CoSnGe (F-43m, No. 216) by PBEsol -> phonon-limited resistivity at 300 K 19.7 μΩ cm
ZnAuHfMg (F-43m, No. 216) by LDA -> density of states within about 0.2 eV of the Fermi level 0.357 states/eV per atom, mean Fermi velocity 6.706 10⁵ m/s, shear modulus (Hill average) 54.99 GPa, Young's modulus (Hill average) 145.3 GPa, elastic constant C11 172.6 GPa, elastic constant C12 117.1 GPa
SnSi7 (Cm, No. 8), -1.6% biaxial strain in the (001) plane by r2SCAN -> energy relative to the unstrained cell 6.434 meV/atom, mean in-plane stress, positive in tension -3.019 GPa
HgRbCsGeSe4 (I-4, No. 82) by r2SCAN -> density 4.955 g/cm³, mean distance to the nearest neighbour 2.720 Å, lattice constant a 7.970 Å, lattice constant c 8.519 Å, mean distance from Rb to its 4 nearest neighbours 3.699 Å, mean distance from Cs to its 4 nearest neighbours 3.483 Å
Se (P3_221, No. 154) by HSE06+D3(BJ) -> computed band gap 1.95 eV; vs observed: Se (grey selenium): band gap = 1.8 eV (300 K)
Sr2AlNbO6 (Fm-3m) by PBEsol -> formation energy -3.12 eV/atom
Mg2SeTe (I-42d, No. 122), +2.4% biaxial strain in the (001) plane by WC -> computed smallest direct gap 2.066 eV
AgNi4 (Immm, No. 71) by GAM -> density of states within about 0.4 eV of the Fermi level 1.513 states/eV per atom, spin polarisation near the Fermi level -77.86 %, largest spin moment on one atom 0.729 μB
V (Im-3m, No. 229), +1.5% uniaxial strain along [111] by HSE06 (remark: doubtful: the average over energy may be far from the value at the Fermi level itself, and can even change the other way) -> density of states within about 0.2 eV of the Fermi level 1.327 states/eV per atom
AlGaZnRu (F-43m, No. 216) by MACE-MPA-0 (machine-learned potential) -> lowest optical phonon at the zone centre (negative if imaginary) 65.26 cm⁻¹
La2ZnO2 (I4/mmm) by r2SCAN -> computed band gap 0.00 eV
B8 AlAs, +2% uniaxial strain along [0001], other dimensions held by BEEF-vdW -> density of states within about 0.2 eV of the Fermi level 0.235 states/eV per atom, mean Fermi velocity 6.141 10⁵ m/s, energy relative to the unstrained cell 2.994 meV/atom, uniaxial stress, positive in tension 2.482 GPa
In4PAs2Sb (R3m, No. 160) by PBEsol -> formation energy -0.13 eV/atom
AlGaLa2 (R3m, No. 160) by HSE06+D3(BJ) -> lowest optical phonon at the zone centre (negative if imaginary) 97.03 cm⁻¹
AlZnV4N2 (P-6m2, No. 187) by PBEsol -> formation energy -0.84 eV/atom
AgCu3ScMg (R3m, No. 160) by PET-OMAD-S (machine-learned potential) -> lowest optical phonon at the zone centre (negative if imaginary) 78.36 cm⁻¹
NbTi5C6 (P-3m1), +1.5% uniaxial strain along [0001] by r2SCAN -> mean transverse strain -0.289 %
CsRbOsO2F4 (Cm), -3% biaxial strain in the (001) plane by r2SCAN -> volume 17.3 Å³/atom
GaIn3P3As (Pm, No. 6), at 6 GPa by r2SCAN -> volume 23.2 Å³/atom
Cd3MnO4 (Pmmm, No. 47), on the lattice of MgCd3O4 by LDA -> density of states within about 0.2 eV of the Fermi level 0.151 states/eV per atom, spin polarisation near the Fermi level 85.00 %, largest spin moment on one atom 4.644 μB
γ'-MoC, at 4 GPa by HSE06 -> volume 10.1 Å³/atom
Sn2NiAuPd (P3m1, No. 156), +1% biaxial strain in the (10-10) plane by r2SCAN -> lattice constant c 5.550 Å, density 10.78 g/cm³, mean distance to the nearest neighbour 2.654 Å, shortest distance from Au to its first shell of neighbours 2.681 Å, longest distance from Au to its first shell of neighbours 3.314 Å, strain normal to the (10-10) plane -1.287 %
Al3PSb2 (P3m1, No. 156) by PBEsol -> formation energy -0.20 eV/atom
LaRb3Br6 (R-3, No. 148) by HSE06 -> computed smallest direct gap 5.760 eV
InHgCsBr6 (P312, No. 149) by rVV10 -> computed smallest direct gap 2.077 eV
MgCa2S3 (P-3m1, No. 164) by SCAN+rVV10 -> hole mass (harmonic mean over directions) 0.553 m_e
Zn2La2AsP (C2/m, No. 12) by r2SCAN -> formation energy -0.99 eV/atom
TaSi (Pnma, No. 62), -1% uniaxial strain along [001] by SevenNet-0 (machine-learned potential) -> energy relative to the unstrained cell 0.859 meV/atom, uniaxial stress, positive in tension -1.831 GPa
AlGa2Ni2 (P-3m1, No. 164), -0.5% biaxial strain in the (0001) plane by SOGGA -> density of states within about 0.2 eV of the Fermi level 0.266 states/eV per atom, energy relative to the unstrained cell 0.803 meV/atom, mean in-plane stress, positive in tension -1.674 GPa
ZnMgNi3W (I4/mmm, No. 139) by HSE06 -> density of states within about 0.4 eV of the Fermi level 0.381 states/eV per atom, highest zone-centre vibration of the computed cell 334.0 cm⁻¹
AlIrNb6 (Pm-3, No. 200) by PBEsol -> density of states within about 0.2 eV of the Fermi level 0.915 states/eV per atom, shear modulus (Hill average) 94.84 GPa, Young's modulus (Hill average) 246.4 GPa, elastic constant C11 378.5 GPa, elastic constant C12 117.5 GPa, elastic constant C44 76.46 GPa
RbK3Na2As2 (P3m1) by PBEsol (remark: without LO-TO splitting) -> highest zone-center phonon frequency 160 cm-1